Formula & Symmetry & Functional & Colour CIELAB (L*) & Colour CIELAB (a*) & Colour CIELAB (b*) & Colour CIELAB (C*) \\
\hline
ZnNi$_3$ & C2/m, #12 & DFT (r2SCAN) & 84 & 0.00 & 5 & 5 \\